First-principles data

A K atom occupying a Zr lattice site in ordered Hf0.5Zr0.5O2 in Cmmm, orthorhombic was studied in DD-RSH-CAM, where its minimum K–O interatomic distance in charge state -3 equals 2.35 Å and its K off-site displacement, q = -3 equals 0.01 Å.